Computed values

BeMg<sub>2</sub>Te<sub>5</sub>Zn<sub>2</sub> (I-4m2), [110] axis strained uniaxially by -1.6% by HSE06 (remark: doubtful: the result may have an error that comes from the set-up or the analysis) -> uniaxial stress (tension positive) -0.166 GPa
O<sub>6</sub>SnSr<sub>2</sub>Zr (Pmm2) by r2SCAN (remark: doubtful) -> reciprocal of the direction-averaged inverse hole effective mass 1.382 m_0
AlInS2 (R-3m) by PET-MAD-S 1.6 (machine-learned potential) -> K<sub>0</sub> 65 GPa
CdCo<sub>2</sub>In<sub>2</sub>MgNi<sub>2</sub> (P-4m2), at a pressure of 6 GPa by PBEsol -> volumetric strain -4.035 %
C<sub>16</sub>H<sub>12</sub>Se<sub>2</sub> (P2<sub>1</sub>) by rVV10 -> atomic volume 10.7 Å³ per atom
La<sub>6</sub>O<sub>12</sub>U (R-3) by HSE06 -> calculated smallest direct gap 3.755 eV, reciprocal of the direction-averaged inverse hole effective mass 3.181 m_0
Ga4As3P (P-43m) by PET-OMAD-S (machine-learned potential) -> shear modulus (VRH average) 38.66 GPa, isotropic Young's modulus in the Voigt–Reuss–Hill (VRH) scheme 97.26 GPa, elastic constant C<sub>11</sub> 101.2 GPa, elastic constant C<sub>12</sub> 49.79 GPa, elastic constant C<sub>44</sub> 50.83 GPa, Poisson's ratio (Hill) 0.258
C9H7P3 (P-1), +2% biaxial strain in the (001) plane, other dimensions held by DD-RSH-CAM -> calculated smallest direct gap 2.875 eV